Computed values

We ran HSE06 on Ni8Li (I4/mmm, #139) and found that its heat of formation is -0.04 eV/atom.
We ran GGA-PBEsol on PbLaAgS2Se (Cmcm, #63) and found that its heat of formation is -1.06 eV/atom.